{"compound": "Zr8C3N4O", "space_group": "R-3m", "system": "Ge substituting for C, 1 in 6", "method": "HISS", "density of states within about 0.4 eV of the Fermi energy [states/eV per atom]": 0.222}
{"compound": "RhAu8", "space_group": "I4/mmm", "system": "(100) surface, 8.6 Å film", "method": "DFT-HSE06", "remark": "doubtful: it includes the strain energy of another functional's geometry", "surface formation energy [J/m²]": 1.07}
{"compound": "CuRhCoMo", "space_group": "No. 119", "method": "DFT-PBEsol", "remark": "doubtful: it relaxed to a cell whose proportions differ from the given one's by over 8%", "bulk modulus [GPa]": 266}
{"compound": "MgAg4Al2", "space_group": "R-3m", "system": "Sn substituting for Mg, 1 in 4", "method": "DFT-PBEsol", "energy of substitution [eV]": 1.24}
{"compound": "Hf6N5", "space_group": "No. 12", "method": "PET-MAD-S 1.6 (machine-learned potential)", "remark": "without LO-TO splitting", "highest optical phonon frequency at Γ [cm-1]": 541}
{"compound": "BiScSe", "space_group": "No. 129", "system": "(1 1 0) face, film thickness 5.4 Å", "method": "PET-OMAD-S (machine-learned potential)", "surface formation energy [J/m²]": 0.48}
{"compound": "ZnBeSe2", "space_group": "No. 26", "system": "(0 1 0) face, film thickness 13.2 Å", "method": "TASK", "electron affinity [eV]": 2.08}
{"compound": "W2MoBaSe3", "space_group": "No. 11", "method": "optPBE-vdW", "density of states within about 0.4 eV of the Fermi energy [states/eV per atom]": 0.445, "formation energy referenced to the P63/m phases of BaMo3Se3 and BaW3Se3 [meV per atom]": -1.388}
{"compound": "WSnS4", "space_group": "P-3m1", "system": "neutral S-on-W antisite, 48-atom cell, from the pure elements", "method": "PET-OMat-S+D3(BJ) (machine-learned potential)", "ΔEf [eV]": 5.14}
{"compound": "InPdCa4", "space_group": "No. 15", "system": "(0 0 1) face, film thickness 8.4 Å", "method": "r²SCAN+SOC", "work function Φ [eV]": 2.87}
{"compound": "GaInSb2", "space_group": "No. 26", "system": "(1 1 0) face, film thickness 7.7 Å", "method": "DFT-r2SCAN", "surface formation energy [J/m²]": 0.41}
{"compound": "TiAl3-type Pd3Ta", "method": "r²SCAN+D3(BJ)", "density of states within about 0.4 eV of the Fermi energy [states/eV per atom]": 0.360}
{"compound": "Mo3YLiO8", "space_group": "No. 156", "system": "substitutional sulfur on the oxygen site (next to 1 Li), 1 out of 24", "method": "DFT-PBEsol", "density of states within about 0.4 eV of the Fermi energy [states/eV per atom]": 0.007}
{"compound": "AlCo2Ta2Sb", "space_group": "No. 122", "method": "DFT-r2SCAN", "lattice parameter a [angstrom]": 5.818, "cell parameter along the c axis [angstrom]": 11.63, "ρ_calc [g/cc]": 10.61, "average nearest-neighbor distance [angstrom]": 2.482, "shortest interatomic distance d_min [angstrom]": 2.463}
{"compound": "SnAg4Au4", "space_group": "No. 139", "system": "(1 1 0) face, film thickness 18.9 Å", "method": "HSE12s", "remark": "doubtful: it includes the strain energy of another functional's geometry", "surface formation energy [J/m²]": 0.95}
{"compound": "Pd4V3", "space_group": "No. 191", "system": "neutral vacancy on the vanadium sublattice, 28-atom supercell", "method": "DFT-HSE06", "density of states within about 0.4 eV of the Fermi energy [states/eV per atom]": 0.692}